ScSbSeSTe, atomically thin sheet, +2% biaxial strain in its plane | DFT (PBE) | conduction-band effective mass 0.34 m_0
orthorhombic Pb2SnS4 (lead tin sulfide) in Ama2 | GLLB-SC (remark: doubtful) | conduction-band effective mass 0.53 m_0
Ti2Si3C5 in R3m | SCAN (remark: doubtful) | conduction-band effective mass 0.97 m_0
trigonal Ge2Sb2S5 in P-3m1 | DFT (PBE) | conduction-band effective mass 0.22 m_0
trigonal CdZn2Ca3S3Se3 in P31m | DFT (PBE) | conduction-band effective mass 0.16 m_0
cubic BaZrO3 in Pm-3m | AM05 | conduction-band effective mass 0.47 m_0
tetragonal CdSnO2 (cadmium tin oxide) in P4mm, at 3 GPa | rev-vdW-DF2 | conduction-band effective mass 0.35 m_0
rhombohedral ordered Sn0.125Si0.875C in R3m | DFT (PBE) | conduction-band effective mass 0.44 m_0